Computed values

Within PBE, AlGaN2 (No. 156) (+2% uniaxial deformation along [1-100], cell otherwise fixed) is found to have a CBM effective mass of 0.22 mₑ.

GaB5N6 (No. 189) ((11-20)-plane biaxial strain: -2.4%) was studied in rev-vdW-DF2 (remark: doubtful), where its CBM effective mass equals 0.71 mₑ.

Al2Ga2P3As (No. 8) (uniaxial strain ε = +0.5% along [001]) was studied in PBE, where its CBM effective mass equals 0.14 mₑ.

An ultrathin sheet of Ge2BiSb3Te8 (biaxial in-plane strain ε = +0.75%) was studied in PBE (remark: doubtful: the gap is so narrow that the bands may be inverted), where its CBM effective mass equals 0.09 mₑ.

Within mBJ, BaPbTi2O6 (P4/mmm) (remark: doubtful) is found to have a CBM effective mass of 0.85 mₑ.

Within PBEsol, a sheet of In2GaSe3 (+1% uniaxial strain along a shortest lattice vector) is found to have a CBM effective mass of 0.17 mₑ.

An ultrathin sheet of ScSbSe3 was studied in PBE, where its CBM effective mass equals 0.21 mₑ.

Within r2SCAN+rVV10, Be3HgO4 (I-42m) is found to have a CBM effective mass of 0.32 mₑ.